DFT results

- R-3m GeSb2Te4(0001) on Fm-3m Cs2TeCl6(111): r2SCAN+rVV10 with HSE06 band edges (remark: this method missed its lab check) band offset CBM(film) − CBM(substrate) -0.97 eV
- monoclinic Bi2Se3O10 (11-1)/zinc-blende ZnTe (110): r2SCAN+rVV10 with HSE06 band edges (remark: this method missed its lab check) band offset CBM(film) − CBM(substrate) -0.35 eV
- perovskite YScO3 (100)/cubic PbSe (110): r2SCAN+rVV10 with HSE06 band edges (remark: this method missed its lab check) band offset CBM(film) − CBM(substrate) 3.39 eV
- zircon-type YVO4 (100)/cubic PbS (111): r2SCAN+rVV10 with HSE06 band edges (remark: this method missed its lab check) band offset CBM(film) − CBM(substrate) -0.06 eV
- Fm-3m PbSe(100) on P63cm GdInO3(10-10): r2SCAN+rVV10 with HSE06 band edges (remark: 4f levels left out; this method missed its lab check) band offset CBM(film) − CBM(substrate) -0.71 eV
- F-43m SiGe(110) on F-43m GaP(110): r2SCAN+rVV10 with dielectric-dependent hybrid r2SCAN band edges (remark: not checked against measurements) band offset CBM(film) − CBM(substrate) -0.40 eV
- F-43m CdS(110) on I4/mmm Bi2O2Se(103): r2SCAN+rVV10 with HSE06 band edges (remark: this method missed its lab check) band offset CBM(film) − CBM(substrate) 0.58 eV
- P4/nmm SnO(001) on Pbca PdSe2(001): r2SCAN+rVV10 with HSE06 band edges band offset CBM(film) − CBM(substrate) -0.30 eV
- Fm-3m PbS(110) on Ia-3 La2O3(110): r2SCAN+rVV10 with HSE06 band edges (remark: this method missed its lab check) band offset CBM(film) − CBM(substrate) -2.31 eV
- cubic PbSe (110)/cubic C (110): r2SCAN+rVV10 with HSE06 band edges (remark: this method missed its lab check) band offset CBM(film) − CBM(substrate) -3.86 eV
- tetragonal BaMoO4 (112)/orthorhombic BiF3 (101): r2SCAN+rVV10 with HSE06 band edges (remark: this method missed its lab check) band offset CBM(film) − CBM(substrate) 0.74 eV
- P42/mmc PtS(100) on R-3m Ge4As2Te7(0001): r2SCAN+rVV10 with HSE06 band edges band offset CBM(film) − CBM(substrate) 1.12 eV
- cubic AlP (110)/orthorhombic Bi2SiO5 (110): r2SCAN+rVV10 with HSE06 band edges (remark: this method missed its lab check) band offset CBM(film) − CBM(substrate) 0.46 eV
- orthorhombic PbBr2 (001)/hexagonal WS2 (0001): r2SCAN+rVV10 with HSE06 band edges (remark: this method missed its lab check) band offset CBM(film) − CBM(substrate) 0.44 eV
- monoclinic ScAl3N4 (010) [wurtzite (11-20)]/rhombohedral GeSb2Te4 (0001): r2SCAN+rVV10 with HSE06 band edges (remark: this method missed its lab check) band offset CBM(film) − CBM(substrate) 3.37 eV
- cubic SiGe (110)/tetragonal ZnSnP2 (110): r2SCAN+rVV10 with HSE06 band edges (remark: not checked against measurements) band offset CBM(film) − CBM(substrate) -0.18 eV
- cubic PbSe (100)/orthorhombic PbBr2 (100): r2SCAN+rVV10 with HSE06 band edges (remark: this method missed its lab check) band offset CBM(film) − CBM(substrate) -0.75 eV
- γ-Bi2MoO6 (110)/cubic CsPbCl3 (100): r2SCAN+rVV10 with HSE06 band edges (remark: this method missed its lab check) band offset CBM(film) − CBM(substrate) 0.08 eV
- I4/mmm Bi2O2Te(112) on P21/c Bi2O3(010): r2SCAN+rVV10 with HSE06 band edges (remark: this method missed its lab check) band offset CBM(film) − CBM(substrate) -1.08 eV
- eulytite-type Bi4Ge3O12 (100)/cubic Rb2TeCl6 (100): r2SCAN+rVV10 with HSE06 band edges (remark: this method missed its lab check) band offset CBM(film) − CBM(substrate) 0.08 eV
- rhombohedral GeSb2Te4 (0001)/tetragonal HfO2 (101): r2SCAN+rVV10 with HSE06 band edges (remark: this method missed its lab check) band offset CBM(film) − CBM(substrate) -2.46 eV
- orthorhombic PdS2 (001)/cubic CsPbCl3 (100): r2SCAN+rVV10 with HSE06 band edges (remark: this method missed its lab check) band offset CBM(film) − CBM(substrate) -1.02 eV